Simulation summary

orthorhombic FeNiB2 in Pmc2_1, #26, (010) facet, t_film = 7.8 Å | DFT (PBE) (remark: doubtful) | work function φ: 5.08 eV
YSb, (001) film, about 9 Å thick, with Lu for the outermost Y | DFT (PBE) | work function φ: 4.00 eV
rhombohedral WSTe in R3m, #160, 2D form, 4 monolayers | DFT-LDA (remark: doubtful) | work function φ: 5.98 eV
WMoTe4, sheet | HSEsol (remark: doubtful: this k-mesh is coarse for a metal) | work function φ: 4.68 eV
NbW2S5Se in Cm, sheet, 1 layer | PBE+D3(BJ) (remark: doubtful) | work function φ: 5.72 eV
orthorhombic PdNiGeSi in Pmn2_1, #31, (100) facet, t_film = 3.5 Å | DFT (PBE) | work function φ: 4.63 eV
W in Im-3m, (111) surface, 4.6 Å film | optB86b-vdW (remark: doubtful) | work function φ: 4.20 eV [measured: work function = 4.6 eV ((111) face, clean substrate before CO adsorption)]
Hf2Pd, (100) film, about 8 Å thick | DFT (PBEsol) | work function φ: 3.76 eV
orthorhombic PtGe2 (platinum digermanide) in Pnnm, #58, (100) facet, t_film = 5.8 Å | DFT (PBE) | work function φ: 4.54 eV
NiAs-type titanium monoarsenide, (11-20) facet, t_film = 9.0 Å | DFT (PBEsol) | work function φ: 4.26 eV
hexagonal TaVN2 in P-6m2, #187, (11-20) facet, t_film = 8.5 Å | r2SCAN meta-GGA | work function φ: 4.10 eV
hexagonal WSn2 in P6_222, #180, (0001) facet, t_film = 12.5 Å | DFT (PBE) | work function φ: 4.18 eV